low-density non-crystalline InGaZnO4 (mass density 5.24 g/cm³), O atom (neighbours Ga at 1.91 Å (which has 4 O), Zn at 1.92 Å (4 O), Ga at 1.94 Å (4 O), Zn at 2.43 Å (4 O); 2.71 Å from the defect) at an O vacancy (charge +2; the missing O was bonded to 2 In and 2 Zn; nearest metals In at 2.0 Å, Zn at 2.2 Å, Zn at 2.3 Å, Ga at 3.4 Å and Ga at 3.8 Å)
functional: DFT-r2SCAN
remark: not checked against measurements; a learned potential made the glass; includes a lasting rearrangement of the glass; without the cell's charged background, about 0.2 eV higher per unit of positive charge; with the core hole its sign may differ
O 1s binding energy shift in the initial-state approximation, relative to the O mean in the pristine film: 0.82 eV
initial-state O 1s core-level binding energy shift relative to the same atom in the defect-free structure: 0.70 eV